Compound & System & Functional & Remark & log10 of the surface reaction rate constant relative to the adsorbed state, k in s⁻¹, T = 250 °C \\
\hline
amorphous HfO2 with 6.7×10¹⁴ OH/cm² & reaction O-H* + HfCpCl3 → O-Hf(C5H5)Cl2* + HCl (HfCpCl3 = trichloro(cyclopentadienyl)hafnium) at a full inhibitor layer of aniline (bound by aniline + OH* → C6H6N* + H2O; 4.2 per nm²), less one molecule per cell,, 1.19 nm² cell, gas at 10 Pa & transition-state theory on ωB97M-V//r2SCAN+rVV10 & not checked against measurements; from a constrained structure, not a true saddle; one patch of a glass that a learned potential made; the true top may be higher; with estimated vibrations & 1.4 \\